{"formula": "Y-substituted polar orthorhombic Hf0.5Zr0.5O2 with Y on 12.5% of cation sites and 3.12% of the O sites vacant to compensate it", "case": "stress-free, one quasi-random Hf14Zr14Y4O62 cell", "xc": "r²SCAN+rVV10", "remark": "not checked against measurements", "direction-averaged optical permittivity": 4.73}